DFT results

Crystal & Case & Theory & Remark & Result \\
\hline
Zn on Al's site near the interface of amorphous Al2O3 on amorphous InGa3Zn2O8 & 0.2 Å into the amorphous Al2O3 from interface 2, at a site bonded to 4 O & HSE06 hybrid DFT & one site in one model; a metastable level; involves a charge at which the stack's own anions bond to each other; this method missed its lab check & +1/0 CTL referenced to the VBM of amorphous InGa$_3$Zn$_2$O$_8$ 1.57 eV; conduction band minimum of amorphous InGa$_3$Zn$_2$O$_8$ minus the (+1/0) charge transition level 1.30 eV; +1/0 CTL referenced to the VBM of amorphous Al$_2$O$_3$ 1.19 eV; conduction band minimum of amorphous Al$_2$O$_3$ minus the (+1/0) charge transition level 4.24 eV \\
indium substituting for hafnium near the interface of amorphous HfO$_2$ on amorphous InGa$_3$Zn$_2$O$_8$ & interface 1, depth 5.7 Å into a-HfO$_2$, 7 oxygen neighbors & r2SCAN meta-GGA & one site in one model; a metastable level in HSE06; the glass itself may hold the carrier; the same calculation in HSE06 missed its lab check & 0/-1 CTL referenced to the VBM of amorphous InGa$_3$Zn$_2$O$_8$ 0.52 eV \\